Simulation summary

Task: estimate the HSE06 result for gadolinium tantalum niobium oxide (Gd8TaNb7O32) [No. 5].
Answer: computed band gap 5.27 eV

Q: What does r2SCANh give for cadmium tin arsenide (CdSn2As2) [No. 166]?
A: The computed band gap is 0.00 eV.

Q: What does an optimally tuned hybrid with spin-orbit coupling give for LiBiSi2O6 [No. 15]?
A: The computed band gap is 5.76 eV.

Task: estimate the r2SCAN+rVV10 result for LaPd2Al2 [P4/nmm].
Answer: computed band gap 0.00 eV